First-principles data

* AsCr2S6Tl2 in C2/m, monoclinic: DFT-r2SCAN Vzz(As) 0.79 ×10²¹ V/m², arsenic electric field gradient (EFG) asymmetry parameter 0.13, As quadrupolar coupling constant CQ (absolute value) 5.98 MHz, highest nuclear quadrupole resonance frequency of arsenic 3.00 MHz